monoclinic Br4I2NbO2Ta (Cm), -0.8% uniaxial strain parallel to [001] by r²SCAN+D3(BJ) → calculated bandgap energy 1.18 eV
rhombohedral RbNaLiAs (rubidium sodium lithium arsenide) (R3m) by HSE06 → calculated minimum direct energy gap 0.486 eV
MgPtAs (F-43m) by HSE06 → bulk modulus B 112 GPa
InGa2AlSb4 (R3m) by HISS → calculated minimum direct energy gap 0.901 eV